DFT results

Rb2(O2)2Cl (P42/mnm) was studied in r2SCAN+rVV10, where its minimum O–O interatomic distance equals 1.27 angstrom, its shortest Rb–O bond length equals 2.90 angstrom and its shortest Rb–Cl bond length equals 3.34 angstrom.
Fe3Pt2 (P4/mmm) was studied in DFT-r2SCAN, where its minimum Fe–Fe interatomic distance equals 2.49 angstrom and its shortest Fe–Pt bond length equals 2.63 angstrom.
Cu2GaPt8 (C2/m) was studied in DFT-r2SCAN, where its shortest Pt–Cu bond length equals 2.66 angstrom and its shortest Pt–Ga bond length equals 2.68 angstrom.
Within r2SCAN+U+rVV10, MgNiBr4 (R-3m) is found to have a shortest Ni–Br bond length of 2.57 angstrom and a shortest Mg–Br bond length of 2.65 angstrom.